Simulation summary

r²SCAN+rVV10 gives a surface Si atom (bonded to 3 N, and to S of the adsorbate; 0.3 Å below the adsorbate-free surface's top heavy atom) beside intact adsorbed H2S on bare (0001) face of beta-Si3N4 (surface coverage 0.67 nm⁻²) (remark: the surface is metastable, as it has a lower form; at best metastable, as a reacted form is lower) a distance from Si to its nearest bonded N neighbour of 1.62 Å, a longest Si–N bond length of 1.79 Å and a Si–S(ads) bond length of 2.31 Å.